{"compound": "CsNaLiLaI6", "space_group": "R3", "method": "rSCAN", "remark": "doubtful: it includes the strain energy of another functional's geometry", "mixing enthalpy with respect to R3 CsNa2LaI6 and R3 CsLi2LaI6 [meV/atom]": -1.372}